Simulation summary

formula  theory  remark  dissociation energy at 0 K [eV]
the gas-phase dissociation Zr(O)H⁻ → ZrH + O⁻  ωB97M-V//ωB97X-D3(BJ)  not checked against measurements; unsure, as CCSD(T) disagrees; a ground state's spin is unsure  7.58
gas-phase dissociation InMe(NMe3)⁺ → InMe⁺ + NMe3  ωB97M-V//ωB97X-D3(BJ)  not checked against measurements  1.46
reaction FeH2(CO)⁺(g, rearranged) → FeH(CO)(g) + H⁺(g)  ωB97M-V//ωB97X-D3(BJ)  not checked against measurements  8.95
the gas-phase dissociation SF⁺ → S + F⁺  ωB97M-V//ωB97X-D3(BJ)  not checked against measurements  11.03